First-principles data

| Formula | Space group | Method | σ_abs/V for a small spherical nanoparticle in water at λ = 400–700 nm [μm²/μm³] | σ_abs/V for a small spherical nanoparticle in water at λ = 700–1350 nm [μm²/μm³] |
|---|---|---|---|---|
| YNiRhIn | F-43m | DFT-r2SCAN | 22 | 7.3 |
| Mg3ZnAl12 | P4/mmm | DFT-r2SCAN | 3.4 | 1.5 |
| Sr6MgAg5 | Immm | DFT-r2SCAN | 32 | 14 |
| ScMgIn2 | Cmcm | DFT-r2SCAN | 13 | 4.0 |
| SrPd3In3 | P63/m | DFT-r2SCAN | 25 | 3.8 |
| AuNbS2 | P63/mmc | DFT-r2SCAN | 9.1 | 2.3 |
| Hf9In2Ga | P4/mmm | DFT-r2SCAN | 15 | 3.9 |
| ScMgZn4 | F-43m | DFT-r2SCAN | 17 | 3.2 |